compound; system; functional; remark; C_Q(¹⁷O) [MHz]
reduced-density amorphous InGaZnO₄ (ρ = 5.24 g cm⁻³); "O atom (bonded to 2 In, 1 Ga and 1 Zn; 3.29 Å from the defect) at an O vacancy holding one H (charge +1; as H on metal; the missing O was bonded to 1 In, 1 Ga and 1 Zn; nearest metals Zn at 1.9 Å, In at 2.2 Å, Zn at 2.7 Å, Ga at 2.9 Å and In at 3.2 Å)"; LAK on r2SCAN geometries; "such values missed their lab check; a learned potential made the glass"; -2.59